Simulation summary

We ran TM on BaMgAg2Nb2O8 (P-3) (remark: doubtful) and found that its reciprocal of the direction-averaged inverse hole effective mass is 3.341 m_0.
We ran r2SCAN+rVV10 on rhombohedral Zr<sub>8</sub>SiC<sub>3</sub> (#166) (at the lattice parameters of Ti<sub>8</sub>SiC<sub>3</sub>) and found that its D(E) averaged from about 0.4 eV below to about 0.4 eV above E<sub>F</sub> is 0.506 states/eV per atom.
We ran HSE06 on MnFe2CoNi (Fmm2) and found that its calculated bandgap energy is 0.00 eV.
We ran PET-OMat-S (machine-learned potential) on rhombohedral Sr-Pt-Al compound Sr<sub>2</sub>PtAl (#160) (biaxially strained by +2.4% in the (0001) plane, cell otherwise fixed) and found that its E(ε) − E(0) is 12.01 meV atom⁻¹ and its mean in-plane normal stress in the tension-positive convention is 1.735 GPa.
We ran r²SCAN on LaLi3Al2 (P6/mmm) (+0.5% uniaxial strain along [11-20]) (remark: doubtful) and found that its σ<sub>uniaxial</sub> (tensile > 0) is -2.778 GPa.
When monoclinic platinum palladium nickel silicide PtPdNiSi<sub>3</sub> (#6) is calculated with HSE06, the calculated bandgap energy is 0.00 eV.
We ran MN12-SX on hexagonal CaCdOS (#186) (uniaxial [0001] strain of +1%) and found that its calculated bandgap energy is 2.65 eV.
We ran r²SCAN on rhombohedral hafnium titanium chromium nitride HfTi<sub>2</sub>Cr<sub>2</sub>N<sub>5</sub> (#166) (remark: not the ground state) and found that its formation enthalpy is -1.45 eV/atom.
When Sr2IrRhZn4 (Amm2) is calculated with PET-MAD-S 1.6 (machine-learned potential), the volume is 21.1 A^3/atom.
When Sb2Sc2Se3Te3 (R3m) (-0.5% biaxial strain in the (0001) plane) is calculated with rev-vdW-DF2, the calculated bandgap energy is 0.24 eV.
We ran LDA on rhombohedral lithium tantalum oxide Li<sub>7</sub>TaO<sub>6</sub> (#146) (+2.25% shear deformation between [0001] and [11-20]) and found that its E(ε) − E(0) is 1.174 meV atom⁻¹ and its τ is 1.914 GPa.
We ran PET-MAD-S 1.6 (machine-learned potential) on rhombohedral copper germanide Cu<sub>6</sub>Ge (#166) and found that its formation enthalpy is 0.05 eV/atom.
We ran PET-OMat-S (machine-learned potential) on orthorhombic Ta-W-Sn compound Ta<sub>2</sub>W<sub>3</sub>Sn (#65) and found that its bulk modulus is 223 GPa.
When monoclinic CH<sub>5</sub>NS<sub>2</sub> (#7) (pressurized to 4 GPa) is calculated with BEEF-vdW, the volume is 11.4 A^3/atom.
We ran LDA on MnFeGa (Pnma) (remark: doubtful: it includes the strain energy of another functional's geometry) and found that its formation enthalpy is 0.00 eV/atom.
When TlCoCl3 (P63/mmc) (spins parallel) is calculated with WC, the volume is 22.5 A^3/atom.